a polar o-phase (Pca21) HfO2 (110) film with 8 layers of metal ions and vacuum on both sides (bulk P along [001], HF surface density of 1 per 36 Å² on each of the two faces) was studied in r²SCAN+rVV10 (remark: not checked against measurements), where its E_surf (mean of both faces, relative to the crystal and free HF at 0 K) equals 0.8 J/m², its energy with respect to the bulk monoclinic (P21/c) phase and isolated HF at 0 K equals 261.1 meV per cation, its parent bulk phase energy with the monoclinic (P21/c) bulk set to zero equals 44.8 meV per cation and its integral adsorption energy per HF, starting from the uncovered film (negative for exothermic uptake) equals -2.991 eV.

Within r²SCAN+rVV10, a free-standing (111) film of 8 cation layers cut from polar orthorhombic (Pca21) Hf0.5Zr0.5O2 (polar axis c, Hf and Zr in alternate planes, with 4 H2O taken up on each face and 1 × (H⁺ taken off on the positive face and H⁺ added on the negative face) per 45 Å² cell) (remark: not checked against measurements) is found to have an E_surf (mean of both faces, relative to the crystal and free H2O at 0 K) of -0.3 J/m², an energy with respect to the bulk monoclinic (P21/c) phase and isolated H2O at 0 K of -15.3 meV per cation, a parent bulk phase energy with the monoclinic (P21/c) bulk set to zero of 38.7 meV per cation and a ΔE_ads per cell for H2O on the clean film (negative for exothermic adsorption) of -11.680 eV.

an m-ZrO2 (-101) slab in vacuum (P21/c, 8 cation layers) (H2O coverage of 3 per 35 Å² on each side) was studied in r²SCAN+rVV10 (remark: this method missed its lab check), where its E_surf (mean of both faces, relative to the crystal and free H2O at 0 K) equals -0.3 J/m² and its integral adsorption energy per H2O, starting from the uncovered film (negative for exothermic uptake) equals -1.424 eV.